* Ni2AlO4 (nickel aluminum oxide) (No. 227), (100)-oriented surface: r2SCAN adsorption energy of F by r2SCAN -0.375 eV
* intermetallic Cu17Sn2(10-11) surface (No. 166): r2SCAN adsorption energy of F by r2SCAN -0.732 eV
* anti-rutile Ti2N(110) surface: r2SCAN adsorption energy of F by r2SCAN -3.52 eV
* intermetallic Zr5Al3(101) surface (No. 140): r2SCAN adsorption energy of F by r2SCAN -2.962 eV
* HfZr2N3 (hafnium zirconium nitride) (No. 164), (10-12)-oriented surface: r2SCAN adsorption energy of F by r2SCAN -2.776 eV
* intermetallic Ta2Ni3Rh3(112) surface (No. 47): r2SCAN adsorption energy of F by r2SCAN -1.501 eV
* Ta3SiC(001) surface (No. 63): r2SCAN adsorption energy of F by r2SCAN -2.23 eV
* half-Heusler TiIrSn(111) surface: r2SCAN adsorption energy of F by r2SCAN -2.345 eV